Simulation summary

- hexagonal La3ScGe3 (space group P-6m2, #187): r2SCAN meta-GGA computed energy band gap 0.00 eV
- BaSeS (space group Cc), (010) surface, 7.2 Å film: PBE+D3 ionization energy 3.71 eV
- orthorhombic Ta2NbGe4Si2 (space group C222, #21): r2SCAN meta-GGA ΔH_f -0.30 eV/atom
- phenacite-type Ge3N4: PBE0@PBE computed energy band gap 4.04 eV
- MoSeTe (space group Cm), sheet, 2 layers: vdW-DF-C09 computed energy band gap 0.72 eV
- SnBiSbS4, neutral bismuth antisite on the antimony site (Bi_Sb) in a sheet, 28-atom cell: r2SCAN meta-GGA separation of the outermost nuclei along the surface normal 10.04 Å, mean outward relaxation of the nearest neighbours around the defect 0.043 Å, displacement d_max of the most displaced host atom 0.247 Å
- Ba4Ta2O9 (space group P63/m), neutral Ba vacancy (site 1 of 3), 30-atom cell, from the pure elements: MACE-MPA-0 (machine-learned potential) defect formation enthalpy ΔH_f 7.39 eV
- monoclinic RuNi (space group C2/m, #12): DFT-LDA ΔH_f 0.09 eV/atom
- GeP, Se substituting for P (site 1 of 3) in a sheet, 1 in 18: GGA-PBE (remark: doubtful) E_vac − E_F 4.13 eV
- tetragonal RuPdZnPb(110) surface (space group P4mm, #99), 4.6 Å film: r²SCAN+SOC (remark: doubtful: it includes the strain energy of another functional's geometry) specific surface energy 0.78 J/m2
- monoclinic WTeS (space group C2/m, #12), atomically thin sheet, 1 layer: GGA-PBE directionally averaged hole effective mass (harmonic mean) 1.761 m_e
- tetragonal Cu3Ag (space group P4/mmm, #123), gold dopant on a copper site (Au_Cu) (site 1 of 2), under -2% of biaxial strain in the (001) plane, 4.17% Au: GGA-PBEsol unit cell dimension a 3.632 Å, unit-cell edge length c 3.850 Å, mean distance between the dopant and its 12 nearest neighbours 2.677 Å, volume change per atom 1.206 %